Calculated properties

| Formula | Case | Theory | Result |
|---|---|---|---|
| polar orthorhombic Hf0.5Zr0.5O2 (space group 29) with cation-site Y at 6.25% and compensating O vacancies on 1.56% of the O sublattice | clamped to the polar phase's (111) plane at -2% biaxial strain, in its own lowest orientation, one quasi-random Hf15Zr15Y2O63 cell | r²SCAN+rVV10 | effective coordination number of Y 6.4; mean bond length of Y 2.241 Å; effective coordination number of Hf 6.7; mean bond length of Hf 2.117 Å; effective coordination number of Zr 6.6; mean bond length of Zr 2.129 Å |
| Y/F co-substituted tetragonal ZrO2 of space group P42/nmc, with Y on 6.25% of cation sites and F on 3.12% of anion sites | stress-free, one quasi-random Zr30Y2O62F2 cell | r²SCAN+rVV10 | effective coordination number of Y 7.6; mean bond length of Y 2.287 Å; effective coordination number of Zr 6.6; mean bond length of Zr 2.153 Å; effective coordination number of O 3.3; mean bond length of O 2.158 Å |
| polar orthorhombic ZrO2 (space group 29) with cation-site Y at 6.25% and compensating O vacancies on 1.56% of the O sublattice | (111) film at -2% biaxial strain, one quasi-random Zr30Y2O63 cell | r²SCAN+rVV10 | effective coordination number of Y 6.4; mean bond length of Y 2.245 Å; effective coordination number of Zr 6.7; mean bond length of Zr 2.131 Å; effective coordination number of O 3.4; mean bond length of O 2.134 Å |
| polar orthorhombic HfO2 (space group 29) with cation-site Y at 6.25% and compensating O vacancies on 1.56% of the O sublattice | (111) film at +3% biaxial strain, one quasi-random Hf30Y2O63 cell | r²SCAN+rVV10 | effective coordination number of Y 6.4; mean bond length of Y 2.279 Å; effective coordination number of Hf 6.4; mean bond length of Hf 2.136 Å; effective coordination number of O 3.3; mean bond length of O 2.144 Å |
| Y:ZrO2, monoclinic P21/c, with Y on 6.25% of cation sites, compensating V_O on 1.56% and uncompensated V_O on 1.56% of O sites | stress-free, one quasi-random Zr30Y2O62 cell | r²SCAN+rVV10 | effective coordination number of Y 6.8; mean bond length of Y 2.270 Å; effective coordination number of Zr 6.5; mean bond length of Zr 2.137 Å; effective coordination number of O 3.4; mean bond length of O 2.144 Å |